r2SCAN predicts that Ti₄C₂ON (#166) has an avg. Bader charge (Ti) of 1.79 e, an avg. Bader charge (C) of -1.96 e, an avg. Bader charge (O) of -1.46 e and an avg. Bader charge (N) of -1.78 e.

r2SCAN+rVV10 predicts that La(OH)Br₂ (#11) has an avg. Bader charge (La) of 2.12 e, an avg. Bader charge (O) of -1.30 e, an avg. Bader charge (H) of 0.59 e and an avg. Bader charge (Br) of -0.71 e.

r2SCAN predicts that NbAu (#123) has an avg. Bader charge (Nb) of 1.01 e and an avg. Bader charge (Au) of -1.01 e.

r2SCAN predicts that Na₂ThGeS₄ (#10) has an avg. Bader charge (Na) of 0.87 e, an avg. Bader charge (Th) of 2.34 e, an avg. Bader charge (Ge) of 0.92 e and an avg. Bader charge (S) of -1.25 e.

r2SCAN predicts that AgMgF3 (R-3c) has an avg. Bader charge (Ag) of 0.79 e, an avg. Bader charge (Mg) of 1.79 e and an avg. Bader charge (F) of -0.86 e.

r2SCAN+rVV10 gives CsCaYI₆ (#163) an avg. Bader charge (Cs) of 0.84 e, an avg. Bader charge (Ca) of 1.53 e, an avg. Bader charge (Y) of 2.00 e and an avg. Bader charge (I) of -0.73 e.

r2SCAN+rVV10 gives RbLiPbS₂ (#12) an avg. Bader charge (Rb) of 0.80 e, an avg. Bader charge (Li) of 0.88 e, an avg. Bader charge (Pb) of 0.87 e and an avg. Bader charge (S) of -1.27 e.

r2SCAN gives Co₃Ir (#194) an avg. Bader charge (Co) of 0.26 e and an avg. Bader charge (Ir) of -0.77 e.

r2SCAN+rVV10 predicts that Cs4(O2)F3 (C2/c) has an avg. Bader charge (Cs) of 0.88 e, an avg. Bader charge (O) of -0.44 e and an avg. Bader charge (F) of -0.88 e.

r2SCAN predicts that Y₃Ru₄Si₁₂ (#64) has an avg. Bader charge (Y) of 1.74 e, an avg. Bader charge (Ru) of -1.14 e and an avg. Bader charge (Si) of -0.05 e.

r2SCAN predicts that CuInTiSe₂S (#63) has an avg. Bader charge (Cu) of 0.42 e, an avg. Bader charge (In) of 0.78 e, an avg. Bader charge (Ti) of 1.72 e, an avg. Bader charge (Se) of -0.93 e and an avg. Bader charge (S) of -1.06 e.

r2SCAN predicts that V₂Pt₉Au (#123) has an avg. Bader charge (V) of 1.44 e, an avg. Bader charge (Pt) of -0.32 e and an avg. Bader charge (Au) of -0.01 e.